Computed values

At the HSE06 on r²SCAN geometries level, an In atom (neighbours O at 2.05, 2.09, 2.24 and 2.34 Å; H at 1.75 Å; nearest metal In at 3.17 Å; 1.75 Å from the defect) at an O vacancy holding two H (charge 0; as two H on metals; the missing O was bonded to 2 In and 1 Zn; nearest metals In at 2.0 Å, In at 2.4 Å, Zn at 3.2 Å, Ga at 3.3 Å and Ga at 3.6 Å) in non-crystalline InGaZnO4 (remark: such values missed their lab check, which had only other elements; a learned potential made the glass) shows a ¹¹⁵In NQCC (C_Q) of -459 MHz and a quadrupole asymmetry parameter η of 0.48.